gaseous BCl3(SMe2)⁺, doublet, in loosely held pieces, cation of: trichloro(dimethyl sulfide)boron by ωB97X-D3(BJ) → closest B-Cl distance 1.708 angstrom, r(B-S) 3.721 angstrom
gaseous [BCl2(OH)]2 by PBE0-D3(BJ) → closest B-Cl separation between the central atom and its ligands 1.747 angstrom, longest B–Cl distance from central atom to ligand 1.781 angstrom, closest B-O separation between the central atom and its ligands 1.328 angstrom, longest B–O distance from central atom to ligand 1.349 angstrom, IAO net atomic charge on the central boron atom 0.37 e, atoms-in-molecules (AIM) charge of the central B atom 2.19 e